Crystal & Symmetry & Case & Method & Remark & Electron work function [eV] \\
\hline
PdRh$_{3}$ (110) & P4/mmm, No. 123 & 3.8 Å thick film & PBEsol & - & 5.29 \\
NiIr$_{2}$ (001) & Immm, No. 71 & 11.7 Å thick film & optB88-vdW & - & 4.57 \\
Ta$_{2}$PtS$_{4}$Se$_{2}$ & - & chlorine incorporated on the selenium sublattice in a sheet, 1 of 10 replaced & HSE06 & doubtful & 5.25 \\
Zn$_{2}$Ni$_{6}$N (111) & Fm$\bar{3}$m, No. 225 & 8.3 Å thick film & HSE06 & - & 5.35 \\
HfZr2N & Cmc21 & (100) surface, 8.0 Å film & HSE06 & - & 3.03 \\
Nb2W8Mo & C2/m & (001) surface, 20.5 Å film & r2SCAN+SOC & - & 3.91 \\
Co$_{2}$Rh$_{3}$Ru (11$\bar{2}$0) & P3m1, No. 156 & 4.0 Å thick film & PBEsol & - & 4.57 \\
VTi$_{4}$N$_{4}$ (001) & I4/m, No. 87 & 6.3 Å thick film & PBEsol & - & 3.07 \\
Au$_{2}$YMg (110) & P4/mmm, No. 123 & 9.6 Å thick film & MS0 & - & 3.45 \\
MgZrSb2 & P-3m1 & (10-10) surface, 7.1 Å film & LDA & - & 4.69 \\
PdIr$_{4}$Nb$_{5}$ (110) & P4/mmm, No. 123 & 6.0 Å thick film & PBEsol & - & 4.49 \\
TaZrC$_{2}$ (010) & Pmmn, No. 59 & 9.1 Å thick film & r2SCAN & - & 3.45 \\
In$_{2}$CuNiPd (11$\bar{2}$0) & P3m1, No. 156 & 8.6 Å thick film & r2SCAN & - & 4.45 \\
In$_{2}$Ti$_{4}$C (001) & I4$_{1}$/amd, No. 141 & 12.7 Å thick film & HSE06 & - & 3.97 \\
ScNiSn & F-43m & (110) surface, 6.5 Å film & LDA & - & 3.74 \\
Pd8AgZn2 & - & (010) film, about 10 Å thick (on the ordered crystal's own axes), with Ni for the outermost Pd & HSE06 & doubtful: the cells may differ in a second way, such as a distortion that only some of them made, so their differences needn't come from the stated change & 4.54 \\
SrRhGe3 & I4mm & (100) surface, 8.8 Å film & LDA & - & 4.00 \\
Zr4NbC4 & - & (001) film, about 9 Å thick (on the ordered crystal's own axes), with Si for the outermost C & r2SCAN & - & 4.49 \\
Al$_{2}$IrHf (010) & Cmcm, No. 63 & 14.3 Å thick film & PBEsol & - & 3.73 \\
RuWV (100) & P4/nmm, No. 129 & 7.6 Å thick film & rev-vdW-DF2 & - & 4.26 \\
AlAg$_{2}$Y (110) & Fm$\bar{3}$m, No. 225 & 9.5 Å thick film & PBEsol & - & 3.60 \\
TiTaB3 & Cmcm & (001) surface, 10.7 Å film & HSE06 & - & 4.42 \\
AgNi$_{2}$Si & - & (110) thin film, around 8 Å in thickness, indices relative to the ordered structure's axes & HSE06 & - & 4.50 \\
AgPd$_{2}$Hf (110) & P4/mmm, No. 123 & 4.8 Å thick film & N12 & - & 3.93 \\